Calculated properties

According to PBE, Si2C (C2221) has a formation enthalpy of 0.38 eV/atom.